Computed values

Formula, Symmetry, Theory, Remark, Energy of mixing from NbO2 and WO2 in the R3m structure [meV/atom]
NbWO4, Pm, PET-OMat-S (machine-learned potential), doubtful: it includes the strain energy of another functional's geometry, -44.95
NbW3O8, "R3m, #160", rVV10, doubtful: the cell and its end members may not have kept one structure, -19.00